When a (0001) film of Hf2Se (about 12 Å thick, with Ti for the outermost Hf) is calculated with r2SCAN, the electronic density of states near the Fermi level (within about 0.2 eV) is 0.510 states/eV per atom, the degree of spin polarisation around E_F is 41.86 % and the largest on-site spin moment is 0.734 Bohr magnetons.
We ran LDA on the (10-11) surface of trigonal BaSi2 in P-3m1 (11.6 Å film) and found that its electronic density of states near the Fermi level (within about 0.2 eV) is 0.452 states/eV per atom.
We ran HSE06 on the (1 0 0) TaTi3 surface in Imm2 (7.0 Å thick film) and found that its electronic density of states near the Fermi level (within about 0.2 eV) is 0.753 states/eV per atom.
We ran LDA on the (001) surface of Fe2Al3 in I4/mmm (21.4 Å film) and found that its electronic density of states near the Fermi level (within about 0.2 eV) is 0.858 states/eV per atom and its largest on-site spin moment is 0.000 Bohr magnetons.
When the (1 1 0) W2TaHfSi2 surface in Fmm2 (6.5 Å thick film) is calculated with r2SCAN, the electronic density of states near the Fermi level (within about 0.2 eV) is 0.594 states/eV per atom.
We ran mBEEF on the (10-10) Sn2Al3FeY3 surface in P-62m (6.2 Å thick film) and found that its electronic density of states near the Fermi level (within about 0.2 eV) is 0.786 states/eV per atom.
When the (010) surface of Ni8ZnSi2 in Immm (9.3 Å film) is calculated with r2SCAN, the electronic density of states near the Fermi level (within about 0.2 eV) is 0.915 states/eV per atom.
We ran HSE06 on the (11-20) Ti4C3Bi surface in R-3m (4.7 Å thick film) and found that its electronic density of states near the Fermi level (within about 0.2 eV) is 0.304 states/eV per atom.
When the (1 1 0) AlFeMnMo surface in F-43m (6.1 Å thick film) is calculated with rMS-RPBEl, the electronic density of states near the Fermi level (within about 0.2 eV) is 0.622 states/eV per atom, the degree of spin polarisation around E_F is -52.49 % and the largest on-site spin moment is 3.209 Bohr magnetons.
When a (010)-oriented slab of SnIn2Au3 (about 8 Å thick, orientation given in the ordered crystal's axes, with silver in place of the outermost indium) is calculated with HSE06 (remark: doubtful), the electronic density of states near the Fermi level (within about 0.2 eV) is 0.257 states/eV per atom.
When a (001)-oriented slab of Ga2V2Nb (film thickness ca. 10 Å, Miller indices {110} in the underlying tetragonal lattice, Ta substitution at the outermost V positions) is calculated with HSE12s (remark: doubtful: the cells may be in different spin or electronic states, so their differences needn't come from the stated change), the electronic density of states near the Fermi level (within about 0.2 eV) is 0.577 states/eV per atom.
We ran r2SCAN on the (10-10) surface of Fe2Ge in P-62m (22.8 Å film) and found that its electronic density of states near the Fermi level (within about 0.2 eV) is 0.498 states/eV per atom, its degree of spin polarisation around E_F is -44.07 % and its largest on-site spin moment is 2.902 Bohr magnetons.
We ran PBEsol on the (10-10) Ni4Sr2GeSi surface in P-3m1 (10.5 Å thick film) (remark: doubtful) and found that its electronic density of states near the Fermi level (within about 0.2 eV) is 0.650 states/eV per atom.
We ran optB88-vdW on the (0 1 0) Ag2Ba4N surface in P2_1/m (3.8 Å thick film) (remark: doubtful: the cells may differ in a second way, such as a distortion that only some of them made, so their differences needn't come from the stated change) and found that its electronic density of states near the Fermi level (within about 0.2 eV) is 1.111 states/eV per atom.
When the (010) surface of BaPtNiAl5 in Imm2 (14.4 Å film) is calculated with HSE06, the electronic density of states near the Fermi level (within about 0.2 eV) is 0.325 states/eV per atom.
We ran LDA on the (1 1 0) AlNiS2 surface in I-42d (7.3 Å thick film) and found that its electronic density of states near the Fermi level (within about 0.2 eV) is 0.608 states/eV per atom, its degree of spin polarisation around E_F is -21.39 % and its largest on-site spin moment is 0.809 Bohr magnetons.
When GaMg2Ge in P2_1/m is calculated with AM05, the electronic density of states near the Fermi level (within about 0.2 eV) is 0.220 states/eV per atom.
We ran r²SCAN+D3(BJ) on Ag2CuSnSe4 in I-42m and found that its electronic density of states near the Fermi level (within about 0.2 eV) is 0.530 states/eV per atom.
We ran HSE06 on the (001) surface of WMo2Si6 in Fmmm (20.3 Å film) and found that its electronic density of states near the Fermi level (within about 0.2 eV) is 0.179 states/eV per atom.
When a (110)-oriented slab of AgPd2Sb (about 9 Å thick, orientation given in the ordered crystal's axes, with gold in place of the outermost silver) is calculated with PBEsol, the electronic density of states near the Fermi level (within about 0.2 eV) is 0.518 states/eV per atom.
We ran PBEsol on the (1 0 1) Pb2AlHf5 surface in I4/mcm (9.8 Å thick film) and found that its electronic density of states near the Fermi level (within about 0.2 eV) is 1.022 states/eV per atom.
When the (11-20) beta-uranium disilicide surface in P6/mmm (6.0 Å thick film) is calculated with PBEsol, the electronic density of states near the Fermi level (within about 0.2 eV) is 2.117 states/eV per atom, the degree of spin polarisation around E_F is 60.05 % and the largest on-site spin moment is 1.746 Bohr magnetons.
We ran r²SCAN+rVV10 on Zn2Ba3Ge4 in C2/m and found that its electronic density of states near the Fermi level (within about 0.2 eV) is 0.235 states/eV per atom.
When the (1 0 0) RhY3 surface in Pnma (3.5 Å thick film) is calculated with r2SCAN, the electronic density of states near the Fermi level (within about 0.2 eV) is 1.479 states/eV per atom.
When the (11-20) Sn6Cu5Au surface in P-31m (3.6 Å thick film) is calculated with PBEsol (remark: doubtful), the electronic density of states near the Fermi level (within about 0.2 eV) is 0.476 states/eV per atom.
When the (10-10) dinickel silicide surface in P-62m (5.5 Å thick film) is calculated with PBEsol, the electronic density of states near the Fermi level (within about 0.2 eV) is 0.709 states/eV per atom.
When the (110) surface of Mo5Pt4 in I4/mmm (11.8 Å film) is calculated with r²SCAN+SOC, the electronic density of states near the Fermi level (within about 0.2 eV) is 0.996 states/eV per atom.
We ran PBEsol on a (10-10) film of CoAuSn4 (about 8 Å thick ({211} on the underlying cubic axes)) and found that its electronic density of states near the Fermi level (within about 0.2 eV) is 0.605 states/eV per atom.
When the (0 1 0) CuIrMg3 surface in Cmcm (16.4 Å thick film) is calculated with HSE06, the electronic density of states near the Fermi level (within about 0.2 eV) is 0.311 states/eV per atom.
We ran HSE06 on the (1 0 0) Zn2Ag2Sr surface in P4/nmm (6.7 Å thick film) and found that its electronic density of states near the Fermi level (within about 0.2 eV) is 0.345 states/eV per atom.
When the (10-10) RuBe2 surface in P6_3/mmc (11.2 Å thick film) is calculated with HSE06, the electronic density of states near the Fermi level (within about 0.2 eV) is 0.476 states/eV per atom.
We ran HSEsol on the (0 0 1) Ni2Mn surface in I4_1/amd (16.2 Å thick film) and found that its electronic density of states near the Fermi level (within about 0.2 eV) is 0.236 states/eV per atom, its degree of spin polarisation around E_F is -9.28 % and its largest on-site spin moment is 4.127 Bohr magnetons.